Calculated properties

Calculations on the chlorine-niobium pair (Cl_O–Nb_Zr) in monoclinic ZrO2 (charge 0, spin 1, on the O site with 3 Zr at a mean 2.09 Å, about C1 symmetry, nucleus: Zr with 6 O at 2.04 to 2.26 Å and 1 Cl at 2.62 Å, 3.6 Å from the atom with the most spin) with HSE (remark: not checked against measurements) yield a quadrupole coupling eQVzz/h of ⁹¹Zr of -38.1 MHz and a field-gradient asymmetry η of 0.84.